| crystal | system | theory | remark | result |
|---|---|---|---|---|
| atomic Cl on CH3CH(CH2)CH3-precovered (3.3 nm⁻²) Al/Co-terminated CoAl(110) | 0.91 nm² surface supercell | optB88-vdW//rev-vdW-DF2 | the same calculation in rev-vdW-DF2 missed its lab check on clean surfaces | adsorption energy (negative if bound) -3.91 eV; change in adsorption energy from the clean surface (positive if weaker) -0.16 eV |
| enolic acetylacetone (acacH) on clean Cu(110) | molecularly adsorbed at 0.93 per nm² | r2SCAN+rVV10 | this method missed its lab check | adsorption energy (negative if bound) -1.26 eV |
| N2O adsorbed on Mo(110) precovered with 2.3 (EtCp) per nm² | 1.75 nm² cell | RPBE//rev-vdW-DF2 | the same calculation in rev-vdW-DF2 missed its lab check on clean surfaces; an adsorbed state may be short-lived; it may split as it lands | adsorption energy (negative if bound) -1.70 eV |
| Br adatom on Si-precovered (15.6 per nm²), Si-terminated NbSi2(10-12) | 1.53 nm² surface supercell | rev-vdW-DF2 | this method missed its lab check on clean surfaces; the surface itself rearranges; the layer rearranges into a lower form than its reference; an adsorbed state may be short-lived; the layer has a lower arrangement that the search missed; the layer is metastable | adsorption energy (negative if bound) -3.24 eV; change in adsorption energy from the clean surface (positive if weaker) 0.02 eV |